First-principles data

| compound | space group | theory | remark | energy of mixing from Ti4Co3Pt and Ti4Co3Pd in the R-3m structure [meV/atom] |
|---|---|---|---|---|
| Ti8Co6PdPt | P2/m | DFT-r2SCAN | doubtful | 1.945 |